Calculated properties

According to DFT (r2SCAN), gallium arsenide (GaAs) [F-43m] (under uniaxial strain perpendicular to (100), in-plane lattice parameters fixed) has a Ga-As bond length (most elongated bond of this type) under a tensile strain of 0% of 2.455 Å, a Ga-As bond length (most elongated bond of this type) under a tensile strain of 1.2% of 2.465 Å, a Ga-As bond length (most elongated bond of this type) under a tensile strain of 3% of 2.480 Å, a Ga-As bond length (most elongated bond of this type) under a tensile strain of 6% of 2.505 Å, a Ga-As bond length (most elongated bond of this type) under a tensile strain of 9% of 2.531 Å and a Ga-As bond length (most elongated bond of this type) under a tensile strain of 12% of 2.557 Å.